[PBEsol ΔSCF on r2SCAN+rVV10 geometries] OH-terminated α-Al2O3(1-102) with terminal and bridging OH densities of 4.1 and 4.1 nm⁻², respectively, Br atom (bonded to Al of the surface; accepting an H bond from O) of reacted HBr (split into Br (on Al) and H (on O)), surface concentration Γ = 0.82 nm⁻² (remark: not checked against measurements; other products may be lower): Br 3d5/2 core-electron binding energy shift (ΔCEBE) relative to Br bound to H in an isolated HBr molecule = -3.63 eV